According to r2SCAN with HSE06 band edges, a silver antisite on the indium site (Ag_In) in Ag2InGaS4 in I-4, no. 82 has a unpaired electrons (charge -1) of 1 and a unpaired electrons (charge -2) of 0.00. At the r2SCAN with HSE06 band edges level, a lanthanum-on-barium substitution (La_Ba) in Ba2ScO3F in I4mm, no. 107 (site 2a at 0 0 0.28) (remark: further charges may be stable) shows a unpaired electrons (charge +1) of 0.00 and a unpaired electrons (charge 0) of 1. At the r2SCAN with HSE06 band edges level, a chlorine-on-oxygen substitution (Cl_O) in vanadium pentoxide in Cc, no. 9 (site 4a at 0.52 0.16 0.02) shows a unpaired electrons (charge +1) of 0.00 and a unpaired electrons (charge 0) of 1. At the r2SCAN+rVV10 with HSE06 band edges level, a germanium-on-molybdenum substitution (Ge_Mo) in 2H-molybdenum disulfide in P63/mmc, no. 194 shows a unpaired electrons (charge -1) of 1 and a unpaired electrons (charge -2) of 0.00. At the r2SCAN with HSE06 band edges level, the nitrogen vacancy (V_N) in La2NBr2F in Ibam, no. 72 (remark: further charges may be stable) shows a unpaired electrons (charge +3) of 0.00, a unpaired electrons (charge +2) of 1 and a unpaired electrons (charge +1) of 0.00. At the r2SCAN with HSE06 band edges level, the oxygen vacancy (V_O) in magnesium orthogermanate in Imma, no. 74 (site 8i at 0.22 0.25 0.0) shows a unpaired electrons (charge +2) of 0.00, a unpaired electrons (charge +1) of 1 and a unpaired electrons (charge 0) of 0.00. According to r2SCAN with HSE06 band edges, Ca on Lu's site in Fr3Lu(PO4)2 in P-3m1 (remark: further charges may be stable) has a unpaired electrons (charge 0) of 1 and a unpaired electrons (charge -1) of 0.00. At the r2SCAN with HSE06 band edges level, the phosphorus vacancy (V_P) in ZnIn2SnP4 in I-42m, no. 121 shows a unpaired electrons (charge +1) of 0.00, a unpaired electrons (charge 0) of 1 and a unpaired electrons (charge -1) of 0.00. At the r2SCAN+rVV10 with HSE06 band edges level, a native molybdenum interstitial (Mo_i) in orthorhombic molybdenum trioxide (remark: further charges may be stable) shows a unpaired electrons (charge +6) of 0.00, a unpaired electrons (charge +5) of 1, a unpaired electrons (charge +4) of 0.00, a unpaired electrons (charge +3) of 1, a unpaired electrons (charge +1) of 1 and a unpaired electrons (charge 0) of 0.00. At the r2SCAN with HSE06 band edges level, a titanium-on-aluminum substitution (Ti_Al) in alumina in Pna21, no. 33 (site 4a at 0.17 0.03 0) shows a unpaired electrons (charge +1) of 0.00, a unpaired electrons (charge 0) of 1 and a unpaired electrons (charge -1) of 2. According to r2SCAN+rVV10 with HSE06 band edges, the magnesium vacancy (V_Mg) in ordered MgTe0.5Se0.5 in I-42d, no. 122 has a unpaired electrons (charge +2) of 0.00, a unpaired electrons (charge 0) of 0.00, a unpaired electrons (charge -1) of 1 and a unpaired electrons (charge -2) of 0.00. At the r2SCAN+rVV10 with HSE06 band edges level, Ge vacancy in GeAsSe in Pnna (site 4c at 0.25 0 0.23) (remark: further charges may be stable) shows a unpaired electrons (charge +1) of 1, a unpaired electrons (charge 0) of 0.00, a unpaired electrons (charge -1) of 1 and a unpaired electrons (charge -2) of 0.00.